Computed values

hydroxylated (101) face of α-cristobalite SiO$_2$ with 4.9 OH nm⁻² present as single silanols, band of the torsion of OH bonded to Si (one mode per cell) at the reacting site after the step B-O-H* + HfCl4 → B-O-HfCl3* + HCl (earlier: BCl3 binds at O-H and loses Cl as HCl, then H2O replaces the grafted group's Cl with OH, releasing HCl (twice)), in-plane cell area of 1.6 nm² by PBEsol (remark: not checked against measurements; the product may have lower forms) => infrared intensity (per cell, field normal to the surface) 13 km/mol